Simulation summary

1. InP, Sn-on-P substitution, defects of charge -1, ignoring scattering from mobile carriers: HSE06 (partly with r²SCAN force constants) + T-matrix and Boltzmann transport (remark: the same calculation in r2SCAN missed its lab check on dopants that give free carriers; the defect's scattering is probably a little low) threshold defect concentration (10% decrease in lattice thermal conductivity κ_lat, 300 K) 1.6e+18 cm^-3, threshold defect concentration (50% decrease in lattice thermal conductivity κ_lat, 300 K) 4.2e+19 cm^-3
2. otherwise H-passivated Si(110) surface, reaction AsH3(g) → AsH2* + H* (dissociative adsorption) at two bonded surface atoms (bare Si and bare Si), 1.25 nm² surface cell: RPBE//r²SCAN+rVV10 (remark: not checked against measurements) E_ads of the unreacted molecule (negative = bound) -0.19 eV, reaction energy from separated reactants to product -1.83 eV
3. 4H-SiC (P63mc), 4H polytype, averaged over directions: r²SCAN + Boltzmann transport (3- and 4-phonon scattering) (remark: not checked against measurements) κL (300 K, isotopically pure) 483 W m⁻¹ K⁻¹
4. aqueous oxidation of the Si-Si bond of Si(OH)-Si at a corner of a ten-atom cage cut from silicon and capped with H, as on a (111) face (a cluster model of silicon) by H2O2, 3 extra explicit H2O, [etchant] = 1 M, multistep oxidation pathway: ωB97M-V/SMD//B3LYP-D4 (remark: this method missed its lab check; in ωB97M-V/SMD it lies below a neighboring minimum, so is no barrier from that side) first transition-state free energy with respect to infinitely separated reactants (silicon–oxygen bond formation and hydrogen transfer, 25 °C) 80.7 kJ/mol